Computed values

reaction Mo(C₆H₆)(CO)₃* → Mo(cyclo[CCHCHCHCHCH])(CO)₃* + H* on Mo(110) precovered with 9.1 CO per nm², 1.75 nm² cell by RPBE//rev-vdW-DF2 (remark: the barrier may be too high, as the path starts above the reactants' lowest state; any barrier to entering the layer is left out) -> E_TS − E(gas-phase reactant) 2.04 eV
reaction Ti(CH3)2Cp2* → Ti(CH2)(CH3)Cp2* + H* on Si-terminated C54-TiSi2(111) precovered with 13.2 H per nm², 1.82 nm² cell by optB88-vdW//rev-vdW-DF2 (remark: the same calculation in rev-vdW-DF2 missed its lab check on clean surfaces' barriers; the layer has a lower arrangement that the search missed; the barrier may be too high, as the path starts above the reactants' lowest state; the surface itself rearranges; counts from the reactant's rearranged layer; the top may be too high, as its layer is in a higher form than the reactant's; the search may have missed a lower arrangement of the layer; may include a further rebuilding of the surface; only an estimate, as no saddle converged) -> E_TS − E(gas-phase reactant) 1.37 eV, TS energy shift, covered minus clean surface, gas-referenced 1.55 eV
RuCl₂(CO)₃* → RuCl(CO)₃* + Cl* on Ru(0001) precovered with 13.8 Al/nm², 1.02 nm² cell by RPBE//rev-vdW-DF2 -> E_TS − E(gas-phase reactant) -1.80 eV, TS energy shift, covered minus clean surface, gas-referenced 0.88 eV
reaction Rh(C2H4)2(Cp)* → Rh(cyclo[CCHCHCHCH])(C2H4)2* + H* on Rh(111) precovered with 7.6 CO per nm², 1.57 nm² cell by optB88-vdW//rev-vdW-DF2 (remark: the same calculation in rev-vdW-DF2 missed its lab check on clean surfaces' barriers; any barrier to entering the layer is left out) -> E_TS − E(gas-phase reactant) -1.26 eV
surface reaction Ir(CH₂CHCH₂)(CO)₃_ads → Ir(CH₂CHCH₂)(CO)₂_ads + CO_ads on Ir(111) with an O precoverage of 7.4 × 10¹⁴ atoms/cm², 1.61 nm² cell by optB88-vdW//rev-vdW-DF2 (remark: the same calculation in rev-vdW-DF2 missed its lab check on clean surfaces' barriers) -> E_TS − E(gas-phase reactant) -2.40 eV
the reaction vtms* → Si(CH3)3* + CH2CH* on Al/Cu-terminated θ-CuAl2(101), vtms: vinyltrimethylsilane, SiC5H12 by RPBE//rev-vdW-DF2 (remark: the surface itself rearranges) -> E_TS − E(gas-phase reactant) 1.55 eV
reaction Si2Cl6* → 2 SiCl3* on Si-terminated tetragonal MoSi2(112) precovered with 3.0 (Cp) per nm², 1.65 nm² cell by RPBE//rev-vdW-DF2 (remark: the surface itself rearranges; the layer rearranges into a higher form than its reference, and a lower one may exist; the search may have missed a lower arrangement of the layer; DFT didn't follow the whole path; further bonds break past the saddle) -> E_TS − E(gas-phase reactant) 4.01 eV
reaction SiCl₄* → SiCl₃* + Cl* on Si-terminated CoSi₂(111) precovered with 3.4 acac per nm², 1.49 nm² cell, acac: acetylacetonate by RPBE//rev-vdW-DF2 (remark: the layer has a lower arrangement that the search missed; the barrier may be too high, as the path starts above the reactants' lowest state; the surface itself rearranges; counts from the reactant's rearranged layer; the top may be too high, as its layer is in a higher form than the reactant's; the barrier may be too low, as DFT didn't follow the whole path) -> E_TS − E(gas-phase reactant) 2.08 eV
reaction Ni(tmeda)Cl2* → Ni(tmeda)Cl* + Cl* on Al/Ni-terminated NiAl(110) precovered with 5.5 C2H5 per nm², 1.64 nm² cell, tmeda: tetramethylethylenediamine by optB88-vdW//rev-vdW-DF2 (remark: the same calculation in rev-vdW-DF2 missed its lab check on clean surfaces' barriers; the layer has a lower arrangement that the search missed; the saddle has no imaginary mode on a rigid slab; the layer rearranges into a higher form than its reference, and a lower one may exist; the search may have missed a lower arrangement of the layer; any barrier to entering the layer is left out) -> E_TS − E(gas-phase reactant) -0.79 eV
the reaction AlI* → Al* + I* on Al/Rh-terminated RhAl(110) precovered with 7.9 P per nm², 1.01 nm² cell by optB88-vdW//rev-vdW-DF2 (remark: the same calculation in rev-vdW-DF2 missed its lab check on clean surfaces' barriers; the layer has a lower arrangement that the search missed; the surface itself rearranges; counts from the reactant's rearranged layer; the search may have missed a lower arrangement of the layer) -> E_TS − E(gas-phase reactant) -0.84 eV, TS energy shift, covered minus clean surface, gas-referenced 1.73 eV